Computed values

crystal	space group	theory	result
half-Heusler NiScSb	-	r2SCAN meta-GGA	shear modulus 74.3 GPa; Young's modulus 183 GPa; Poisson ratio 0.23; density 6.67 g/cm³; hydrostatic bulk modulus 113 GPa; universal anisotropy index 0.01
CaLa3Pd12	P4/mmm	r2SCAN meta-GGA	mean Bader charge (Ca) 1.34 e; mean Bader charge (La) 1.47 e; mean Bader charge (Pd) -0.48 e
ordered BaGe₀.₅Si₀.₅	P2₁/m, no. 11	r2SCAN meta-GGA	energy of formation -0.62 eV per atom
AlGaAuTi	Pmmm, no. 47	r2SCAN meta-GGA	resistivity times mean free path along worst axis 13.7 ×10⁻¹⁶ Ω m²
Li2Ac3OsO9	P-3m1	r2SCAN meta-GGA	net moment 0.07 μB per atom
Sn₆ScLi₅	P2/m, no. 10	r2SCAN meta-GGA	reflectance (450 nm) 65 %; reflectance (550 nm) 68 %; reflectance (633 nm) 69 %; reflectance (650 nm) 70 %
Tl2Cr2SnS6	P-31m	r2SCAN shifted to the HSE06 gap	refractive index at long wavelengths 2.84; electronic permittivity 8.08; refractive index at 589 nm 3.28; birefringence at long wavelengths 0.016; birefringence at 589 nm 0.183; onset of direct absorption at 1 per μm 2.00 eV
Zr₂BS	P6₃/mmc, no. 194	r2SCAN meta-GGA	reflectance (450 nm) 36 %; reflectance (550 nm) 38 %; reflectance (633 nm) 44 %; reflectance (650 nm) 45 %
MgFeTiO4	P41	r2SCAN+U	hole mass (in the ab plane) 38 m_e; hole mass (along c) 16 m_e
Ba₂LiB₅O₁₀	P2₁/m, no. 11	r2SCAN meta-GGA	electron mass (at 6° from a) 0.59 m_e; electron mass (at 6° from the normal to the ab plane) 0.99 m_e; electron mass (along b) 1.1 m_e
NiCu3	Fm-3m	r2SCAN meta-GGA	mean Bader charge (Ni) -0.05 e; mean Bader charge (Cu) 0.02 e
Am₂OI₃	C2/m, no. 12	r2SCAN+rVV10	states at the Fermi level 0.71 per eV per atom
Cu₂AsBr₅	P1, no. 1	r2SCAN+rVV10	hole mass (at 16° from [01−1]) 1.7 m_e; hole mass (at 5° from [111]) 3.1 m_e; hole mass (at 15° from [1−10]) 3.8 m_e
Al(OH)2Cl·2H2O	C2/c	r2SCAN+rVV10	field gradient Vzz (Al) -1.50 ×10²¹ V/m²; field gradient's asymmetry (Al) 0.46; quadrupole coupling size (Al) 5.32 MHz; highest NQR line (Al) 1.54 MHz; field gradient Vzz (Cl) -1.31 ×10²¹ V/m²; field gradient's asymmetry (Cl) 0.96
Fr₆I₂Cl₃	C2/m, no. 12	r2SCAN+rVV10	net moment 0.08 μB per atom
C₂₆H₂₂MnN₁₂	P1̄, no. 2	r2SCAN+rVV10 shifted to the HSE06 gap	refractive index at 589 nm (at 27° from a) 1.68; refractive index at 589 nm (at 34° from c) 1.79; refractive index at 589 nm (at 8° from b) 1.98